In2Al2P3As (R3m, rhombohedral) by DFT-PBEsol -> min. optical phonon freq. at Γ (imag. as negative) 39.14 cm^-1